First-principles data

Within r2SCAN meta-GGA, minrecordite CaZn(CO3)2 is found to have a depth of the self-trapped hole's level of 1.90 eV and a hole self-trapping energy of 0.773 eV.
Y2Ti3O9 (Pnma) was studied in r2SCAN meta-GGA, where its depth of the self-trapped hole's level equals 1.63 eV, its hole self-trapping energy equals 0.67 eV and its depth of the level of a hole self-trapped on O equals 1.63 eV.
silver lead diphosphate (P-1) was studied in r2SCAN meta-GGA, where its depth of the self-trapped hole's level equals 2.32 eV and its hole self-trapping energy equals 1.00 eV.
KDyO2 (R-3m) was studied in r2SCAN meta-GGA, where its depth of the self-trapped hole's level equals 1.43 eV and its hole self-trapping energy equals 0.483 eV.
Within r2SCAN meta-GGA, ZnBeO2 (I-42d) is found to have a depth of the self-trapped hole's level of 0.95 eV and a hole self-trapping energy of 0.22 eV.
Within r2SCAN meta-GGA, Sr3CdS4 (P-43m) is found to have a depth of the self-trapped hole's level of 0.99 eV and a hole self-trapping energy of 0.37 eV.